Simulation summary

The (11-20) surface of TlTa6Se8 (P-6) was studied in r2SCAN, where its γ_surf equals 0.76 J m⁻².
The (130) surface of CaTiN2 (Cmc21) was studied in r2SCAN, where its γ_surf equals 1.21 J m⁻².